First-principles data

Within r²SCAN+rVV10, LuRh3B2 in P6/mmm is found to have a ρ_calc of 10.96 g/cc, a formation energy with respect to competing phases of 1 meV/atom, a cohesive energy (E_coh) of 6.54 eV atom⁻¹ and a DOS(E_F) of 0.34 per eV per atom. monoclinic PdSe2 in P2_1/c was studied in r²SCAN+rVV10, where its ρ_calc equals 6.68 g/cc and its cohesive energy (E_coh) equals 3.60 eV atom⁻¹. Experimentally, PdSe2 (distorted pyrite-type orthorhombic, Pbca) has a density of 6.77 g/cm³. Within r2SCAN meta-GGA, orthorhombic CsI2Br in Pnma is found to have a ρ_calc of 4.26 g/cc, a formation energy with respect to competing phases of -18 meV/atom and a cohesive energy (E_coh) of 2.19 eV atom⁻¹. Within vdW-DF-cx, monoclinic Sc2OSI2 in P2_1/m is found to have a ρ_calc of 4.26 g/cc and a formation energy with respect to competing phases of 55 meV/atom. Within r2SCAN meta-GGA, trigonal V5Cs3O14 in P31m is found to have a ρ_calc of 3.81 g/cc, a formation energy with respect to competing phases of -9 meV/atom and a cohesive energy (E_coh) of 5.52 eV atom⁻¹. Within r2SCAN meta-GGA, orthorhombic FeLuB4 in Cmmm is found to have a ρ_calc of 8.30 g/cc, a formation energy with respect to competing phases of -46 meV/atom, a cohesive energy (E_coh) of 6.24 eV atom⁻¹ and a DOS(E_F) of 0.20 per eV per atom. orthorhombic LuKF4 in Pmma was studied in r2SCAN meta-GGA, where its ρ_calc equals 4.75 g/cc, its formation energy with respect to competing phases equals 55 meV/atom and its cohesive energy (E_coh) equals 5.37 eV atom⁻¹. In the lab, LuKF4 (phase not stated) shows a density of 5.2 g/cm³. tetragonal RuMg2Y2 in I4/mmm was studied in r²SCAN+rVV10, where its ρ_calc equals 4.60 g/cc, its formation energy with respect to competing phases equals -8 meV/atom, its cohesive energy (E_coh) equals 4.04 eV atom⁻¹ and its DOS(E_F) equals 0.48 per eV per atom. Within r²SCAN+rVV10, Pb3O2(SO4) in P21/m is found to have a ρ_calc of 7.77 g/cc, a formation energy with respect to competing phases of 4 meV/atom and a cohesive energy (E_coh) of 4.45 eV atom⁻¹. In experiments on it, the density is 7.7 g/cm³ (α, measured density). Li6BeAlSi in P-6m2 was studied in r2SCAN meta-GGA, where its ρ_calc equals 1.36 g/cc, its formation energy with respect to competing phases equals 111 meV/atom, its cohesive energy (E_coh) equals 2.47 eV atom⁻¹ and its DOS(E_F) equals 0.20 per eV per atom. monoclinic Fe3TlTe3 in P2_1/m was studied in r2SCAN meta-GGA, where its ρ_calc equals 7.68 g/cc and its cohesive energy (E_coh) equals 3.30 eV atom⁻¹. Within r2SCAN meta-GGA, MgIn2F4 in I4/mmm is found to have a ρ_calc of 4.74 g/cc, a formation energy with respect to competing phases of 115 meV/atom and a cohesive energy (E_coh) of 4.03 eV atom⁻¹. hexagonal Bi2Pt2Sr3I in P6_3/mmc was studied in r²SCAN+rVV10, where its ρ_calc equals 7.98 g/cc, its formation energy with respect to competing phases equals 32 meV/atom, its cohesive energy (E_coh) equals 4.18 eV atom⁻¹ and its DOS(E_F) equals 0.39 per eV per atom. tetragonal Na2CsAsS4 in I-42m was studied in r²SCAN+rVV10, where its ρ_calc equals 2.86 g/cc, its formation energy with respect to competing phases equals 20 meV/atom and its cohesive energy (E_coh) equals 3.27 eV atom⁻¹. monoclinic TiBaOF4 in C2 was studied in r2SCAN meta-GGA, where its ρ_calc equals 4.63 g/cc and its cohesive energy (E_coh) equals 5.70 eV atom⁻¹. tetragonal CdCuCsTe2 in I-4m2 was studied in r2SCAN meta-GGA, where its ρ_calc equals 5.77 g/cc, its formation energy with respect to competing phases equals 52 meV/atom and its cohesive energy (E_coh) equals 2.69 eV atom⁻¹. Within r²SCAN+U, rhombohedral CrNiF6 in R-3 is found to have a ρ_calc of 3.99 g/cc and a formation energy with respect to competing phases of -33 meV/atom. Within r2SCAN meta-GGA, tetragonal ZrHfO4 in P-4m2 is found to have a ρ_calc of 8.25 g/cc, a formation energy with respect to competing phases of 38 meV/atom and a cohesive energy (E_coh) of 7.64 eV atom⁻¹. Within r2SCAN meta-GGA, orthorhombic HfKF5 in Cmcm is found to have a ρ_calc of 4.33 g/cc, a formation energy with respect to competing phases of 25 meV/atom and a cohesive energy (E_coh) of 5.50 eV atom⁻¹. Within r2SCAN meta-GGA, orthorhombic AlPtSc in Pnma is found to have a ρ_calc of 8.46 g/cc, a formation energy with respect to competing phases of -94 meV/atom, a cohesive energy (E_coh) of 5.67 eV atom⁻¹ and a DOS(E_F) of 0.44 per eV per atom. Within r2SCAN meta-GGA, rhombohedral Tc5ReTi2 in R-3m is found to have a ρ_calc of 10.99 g/cc, a cohesive energy (E_coh) of 6.32 eV atom⁻¹ and a DOS(E_F) of 0.70 per eV per atom. trigonal ScAgS2 in P-3m1 was studied in r²SCAN+rVV10, where its ρ_calc equals 4.75 g/cc, its formation energy with respect to competing phases equals -15 meV/atom and its cohesive energy (E_coh) equals 4.82 eV atom⁻¹. Within r2SCAN meta-GGA, orthorhombic WNbCsO6 in Ima2 (no spin) is found to have a ρ_calc of 5.94 g/cc and a cohesive energy (E_coh) of 6.20 eV atom⁻¹. Within r2SCAN meta-GGA, tetragonal Tc2TiSi6 in I4/mmm is found to have a ρ_calc of 5.79 g/cc, a formation energy with respect to competing phases of 97 meV/atom, a cohesive energy (E_coh) of 5.46 eV atom⁻¹ and a DOS(E_F) of 0.45 per eV per atom.